We ran r2SCAN on rhombohedral BaTiO3 (R3m) and found that its maximum polar LO phonon wavenumber is 708 cm⁻¹.